Calculated properties

When MeOH adsorbed on amorphous SiO2 with 2.1 OSiMe3 and 2.1 OH per nm² (coverage 0.69 per nm², intact) is calculated with ωB97M-V//r2SCAN+rVV10 (remark: not checked against measurements; distant slab atoms move, so it may depend on the cell's size; one small patch, and a learned potential made the glass; the surface is metastable, as it has a lower form), the ΔE_ads (negative means binding) is -0.75 eV.